Computed values

Ni₂SnS₄ (Cmmm, orthorhombic) / LAK / band gap calculated with the LAK functional 0.93 eV